Computed values

According to PBE+D3, a sheet of Sb2SSeI2 (+1.5% biaxial strain in its plane) (remark: doubtful) has an orientationally averaged effective hole mass (harmonic average) of 2.667 m_0.

According to LDA+U, SnCdO2 (No. 99) has an orientationally averaged effective hole mass (harmonic average) of 0.650 m_0.